First-principles data

crystal & symmetry & functional & volume [Å³/atom] \\
\hline
Sr$_2$Cu$_4$SnSb$_3$ & P$\bar{4}$m2, tetragonal & DFT-r2SCAN & 22 \\
Sr3Au4In2Ga2 & P-3m1 & DFT-r2SCAN & 26 \\
Na3PmBi2Te6 & C2/m & r²SCAN+rVV10 & 32 \\
Pt$_3$Bi$_2$Sb & Cmcm, orthorhombic & DFT-r2SCAN & 22 \\